Simulation summary

Within PBEsol on rescaled r2SCAN geometries, a free-standing 0.77 nm thick (100) film of Ir (Fm-3m) (4 atomic layers, with 6.7 O atoms/nm² adsorbed in an ordered layer on the top face) (remark: not checked against measurements) is found to have a [E(slab + n O) − E(slab) − (n/2) E(O$_2$)]/n without ZPE of -2.17 eV.
Within PBEsol on rescaled r2SCAN geometries, a freestanding 2.95 nm (110) film of RuAl intermetallic (Pm$\bar{3}$m) (14 atomic layers, with 7.9 O atoms/nm² adsorbed in an ordered layer on the top face) (remark: not checked against measurements) is found to have a [E(slab + n O) − E(slab) − (n/2) E(O$_2$)]/n without ZPE of -3.21 eV.